Calculated properties

Crystal & Symmetry & Case & Functional & Remark & Result \\
\hline
ordered Mg$_{0.5}$Hg$_{0.5}$S & Cm & (0 1 0) surface plane, 3.8 Å thick layer & HISS & - & ionisation energy 6.9 eV \\
Be$_7$FeCu$_8$ & Fd$\bar{3}$m & distant dopant pair & HSE06 & doubtful: it includes the strain energy of another functional's geometry & defect–defect interaction energy (negative if attractive) 0.176 eV \\
Cu$_2$O & Pn$\bar{3}$m & substitutional platinum impurity at the copper site, substitution level 1/16 & HSE06 & doubtful: it includes the strain energy of another functional's geometry & ΔE$_{sub}$ 1.3 eV \\
Ag$_2$RhBr$_6$ & P$\bar{3}$1m & - & PBEsol & doubtful: it includes the strain energy of another functional's geometry & E$_f$ -0.5 eV/atom \\